Computed values

- SnGePCl in Pmn2_1, #31: r²SCAN+rVV10 (remark: doubtful: it includes the strain energy of another functional's geometry) ΔHf -0.31 eV/atom
- Heusler Ni2MnSn in Fm-3m, (110) surface, 8.6 Å film: WC work function Φ 4.30 eV
- HfZrS2Se2 in P3m1, #156, arsenic substitutional on sulfur (next to 3 Hf), 1-in-8 doping, with +1% equibiaxial strain parallel to (0001): PBE+D3(BJ) lattice parameter along the a axis 3.709 Å, lattice parameter c 11.67 Å, average distance from the impurity site to the 3 nearest atoms 2.658 Å, ΔV/V (per-atom volumes) -0.697 %
- zinc-blende cadmium(II) oxide(110) surface, 3.6 Å thick film: r²SCAN ionization potential 5.86 eV
- alpha′-Ag3In in Pm-3m, #221, neutral oxygen interstitial defect, 32-atom host supercell, In-rich regime: SevenNet-l3i5 (machine-learned potential) formation energy -0.49 eV
- WMoS3Te in P3m1, #156, neutral tellurium on the molybdenum site (next to 3 S and 3 Te), periodic cell with 36 atoms: PBE+D3(BJ) (remark: doubtful) total spin moment per cell 0.250 Bohr magnetons, largest atomic spin magnetic moment 0.075 Bohr magnetons
- ScInSi2O7 in C2, #5: GGA-PBEsol directionally averaged hole effective mass (harmonic mean) 2.244 m₀, isotropic shear modulus μ (Hill approximation) 66.96 GPa, Young's modulus E in the Hill approximation 176.8 GPa
- IrCoAl2, (110)-oriented film, thickness ~8 Å, Ag replacing the outermost Al atoms: PW91 calculated energy gap 0.00 eV
- cubic gallium(III) nitride(110) surface, 6.4 Å thick film: HSE06@PBE ionization potential 6.65 eV [experiment: GaN (P63mc): ionisation energy = 7.5 eV (p-type; sum of electron affinity and band gap)]
- NaMgAs in P4/nmm, #129, neutral native arsenic interstitial, periodic cell with 48 atoms: r²SCAN+D3(BJ) total spin moment per cell 1 Bohr magnetons, largest atomic spin magnetic moment 0.158 Bohr magnetons
- LiCu2P2 in I4/mmm, #139, sulfur substitutional on phosphorus, with 25% sulfur: GGA-PBE average DOS within approximately ±0.4 eV of the Fermi level 0.213 states/eV per atom
- titanium monoselenide(001) surface in Pnma, #62, 12.5 Å thick film: optB86b-vdW (remark: doubtful: this method may have relaxed the cell to another structure than the given one) work function Φ 4.18 eV
- aluminium phosphide in Imm2, #44, neutral phosphorus monovacancy, in-plane strain: -1% biaxial, plane: (110), cell size: 32 atoms, μ_Al at the Al-rich limit: MACE-MPA-0 (machine-learned potential) formation energy 2.01 eV
- Ba2ZrTaO6 in Fm-3m, #225, neutral barium monovacancy, 40-site supercell, all Δμ = 0 relative to the elemental phases: MACE-MPA-0 (machine-learned potential) formation energy 0.41 eV
- ZrTa2(100) surface in I4/mmm, #139, 6.7 Å thick film: GGA-PBEsol average DOS within approximately ±0.2 eV of the Fermi level 1.517 states/eV per atom
- ZrTiN2 in P-6m2, (11-20) surface, 4.6 Å film: GGA-PBEsol γ_surf 2.77 J m-2